Simulation summary

CePmO2I2 (P4mm) was studied in r2SCAN+rVV10 shifted to the HSE06 gap, where its onset of direct absorption at 1 per μm equals 3.77 eV, its onset of direct absorption at 10 per μm equals 6.88 eV and its direct absorption at 589 nm equals 0.00 per μm.
AgLiBr2 (P3m1) was studied in r2SCAN+rVV10 shifted to the HSE06 gap, where its onset of direct absorption at 1 per μm equals 3.48 eV, its theoretical onset above band gap equals 0.04 eV, its onset of direct absorption at 10 per μm equals 5.63 eV, its direct absorption at 589 nm equals 0.00 per μm and its efficiency of an ideal solar cell 0.5 μm thick by direct absorption equals 1.3 %.
C10H6ClNO (P21/c) was studied in r2SCAN+rVV10 shifted to the HSE06 gap, where its onset of direct absorption at 1 per μm equals 3.33 eV, its theoretical onset above band gap equals 0.03 eV, its onset of direct absorption at 10 per μm equals 3.35 eV, its direct absorption at 589 nm equals 0.00 per μm and its efficiency of an ideal solar cell 0.5 μm thick by direct absorption equals 2.1 %.
C10H10F6N2O4 (P21/c) was studied in r2SCAN+rVV10 shifted to the HSE06 gap, where its onset of direct absorption at 1 per μm equals 5.75 eV, its theoretical onset above band gap equals 0.02 eV, its onset of direct absorption at 10 per μm equals 5.79 eV, its direct absorption at 589 nm equals 0.00 per μm and its efficiency of an ideal solar cell 0.5 μm thick by direct absorption equals 0.0 %.
Within r2SCAN+rVV10 shifted to the HSE06 gap, K2SeCl4 (I4/mmm) is found to have an onset of direct absorption at 1 per μm of 3.70 eV, a theoretical onset above band gap of 0.40 eV, an onset of direct absorption at 10 per μm of 4.72 eV, a direct absorption at 589 nm of 0.00 per μm and an efficiency of an ideal solar cell 0.5 μm thick by direct absorption of 0.9 %.
Within r2SCAN+U shifted to the HSE06 gap, Mn2NiLi5O8 (C2/m) is found to have an onset of direct absorption at 1 per μm of 3.03 eV, a theoretical onset above band gap of 0.33 eV, an onset of direct absorption at 10 per μm of 3.21 eV, a direct absorption at 589 nm of 0.00 per μm and an efficiency of an ideal solar cell 0.5 μm thick by direct absorption of 3.6 %.
Within r2SCAN shifted to the HSE06 gap, TlAsS2O8 (R-3) is found to have an onset of direct absorption at 1 per μm of 5.28 eV, a theoretical onset above band gap of 0.03 eV, an onset of direct absorption at 10 per μm of 5.41 eV, a direct absorption at 589 nm of 0.00 per μm and an efficiency of an ideal solar cell 0.5 μm thick by direct absorption of 0.0 %.
Within r2SCAN+rVV10 shifted to the HSE06 gap, C10H8CoN2S2 (C2/c) is found to have an onset of direct absorption at 1 per μm of 3.23 eV, a theoretical onset above band gap of 0.02 eV, an onset of direct absorption at 10 per μm of 3.25 eV, a direct absorption at 589 nm of 0.00 per μm and an efficiency of an ideal solar cell 0.5 μm thick by direct absorption of 2.1 %.